## Ba2CuO2F in R-3m
vdW-DF-cx results
bulk modulus B: 47 GPa

## ZrVAl$_{2}$ in I4/mmm
PET-MAD-S 1.6 (machine-learned potential) results
bulk modulus B: 124 GPa

## Ta$_{2}$Ti$_{2}$Ru in I4/mmm
MACE-MPA-0 (machine-learned potential) results
bulk modulus B: 146 GPa

## Cr$_{3}$Mo$_{2}$WB$_{6}$ in C2
DFT (PBEsol) results
bulk modulus B: 326 GPa

## Ba$_{4}$In$_{2}$AlGaO$_{10}$ in Imm2
DFT (PBEsol) results
bulk modulus B: 110 GPa

## ReSTe in P$\bar{6}$m2
r²SCAN+rVV10 results
bulk modulus B: 46 GPa

## HfNb$_{2}$WO$_{10}$ in P4mm
PET-OMat-S (machine-learned potential) results
bulk modulus B: 106 GPa

## Li$_{2}$MgZnBi$_{2}$ in P$\bar{4}$m2
DFT (PBEsol) results
bulk modulus B: 36 GPa

## Cd$_{2}$HgZnTe$_{4}$ in P3m1
PET-OMAD-S (machine-learned potential) results
bulk modulus B: 42 GPa

## Cu$_{3}$AsSe$_{4}$ in P$\bar{4}$3m
hybrid DFT (HSE06) results
bulk modulus B: 64 GPa

## K$_{2}$ZnSiTe$_{4}$ in I$\bar{4}$2m
PET-OMat-S+D3(BJ) (machine-learned potential) results
bulk modulus B: 21 GPa

## Cu$_{2}$InAlSeS$_{3}$ in P1
DFT (PBEsol) results
bulk modulus B: 79 GPa